First-principles data

We ran r2SCAN+rVV10//rev-vdW-DF2 on the reaction Ru(EtCp)2(g) + 1/3 CH3CH(CH3)OH(g) → Ru(s) + 1/3 CH3C(CH3)O(g) + 14/3 CH3CCH(g) (remark: this method missed its lab check, putting depositions too far uphill) and found that its reaction energy from total electronic energies is 9.21 eV, its Gibbs free energy change at 200 °C for gaseous reactants and products each at 1 bar is 5.32 eV, its Gibbs free energy change at 300 °C for gaseous reactants and products each at 1 bar is 4.60 eV and its Gibbs free energy change at 400 °C for gaseous reactants and products each at 1 bar is 3.89 eV.